Computed values

[EAM (force field)] Co3PdPt3 (#146): volume = 13.2 Å³/atom
[HSE06@PBE] HfSSe, sheet: theoretical smallest direct gap = 1.819 eV
[HSE06@PBE] GeSi3C4 (#156): theoretical smallest direct gap = 4.348 eV
[DFT-PBEsol] ZnCdGa4Se8 (#5): mean distance from the Ga site to its 4 nearest neighbours = 2.432 Å
[PBE0] SiGe (#40), -1.6% uniaxial strain along [100]: theoretical smallest direct gap = 1.574 eV
[DFT-PBE] TiCoNiGa (#99), on the lattice of TiCoNiAl: density of states within about 0.2 eV of the Fermi level = 0.756 states/eV per atom, mean Fermi velocity = 2.607 10⁵ m/s, spin polarisation near the Fermi level = 6.84 %, largest spin moment on one atom = 0.776 μB, Drude plasma energy (mean over directions) = 3.747 eV, Drude plasma energy (in the basal plane) = 4.002 eV
[DFT-PBEsol] Si2C (#227): density = 3.447 g/cm³, mean distance to the nearest neighbour = 2.036 Å, lattice constant a = 8.070 Å, mean distance from the Si site to its 3 nearest neighbours = 2.036 Å
[DFT-PBE] La7Pt3 (#186): formation energy = -0.77 eV/atom
[PET-MAD-S 1.6 (machine-learned potential)] Li3Pt (#225): lowest optical phonon at the zone centre (negative if imaginary) = 202.4 cm⁻¹
[PET-MAD-S 1.6 (machine-learned potential)] Si3Ge7 (#8): lowest optical phonon at the zone centre (negative if imaginary) = 74.60 cm⁻¹
[DFT-PBE] MgCdTe2 (#115), -1.2% uniaxial strain along [001]: theoretical smallest direct gap = 1.536 eV
[DFT-PBEsol] beta1-Ni3Si, +1.2% biaxial strain in the (111) plane (remark: without LO-TO splitting): highest zone-center phonon = 328 cm-1